DFT results

With DFT (LDA), we obtain for Fe2Ni3Al3 (space group Amm2) (remark: doubtful: the cell and its end members may not have kept one structure) an energy relative to the composition-weighted average of Fe$_{5}$Al$_{3}$ and Ni$_{5}$Al$_{3}$ in their Cmmm forms of 28.42 meV atom⁻¹.